Calculated properties

| compound | case | functional | remark | log10(rate on TiN(100) / rate on SiO2) at 250 °C | log10(rate on TiN(100) / rate on SiO2) at 400 °C | log10(rate on TiN(100) / rate on SiO2) at 550 °C |
|---|---|---|---|---|---|---|
| bare TiN(100) vs. amorphous SiO2 (4.1 OH nm⁻²) | initial uptake of MoCl5 after the inhibitor 1-hexyne (100 Pa; a full layer wherever it stays), precursor partial pressure 10 Pa | transition-state theory on optB88-vdW//r2SCAN+rVV10 (no better than guessing on published processes) | r2SCAN+rVV10 missed its lab check on sticking probabilities; first steps on ideal surfaces, not a film's selectivity; one patch of a glass that a learned potential made; the slab has a lower form; this approach missed its lab check on selectivity; uptake on SiO2 may be too low; uptake on TiN(100) is rough | -5.6 | -5.0 | 1.0 |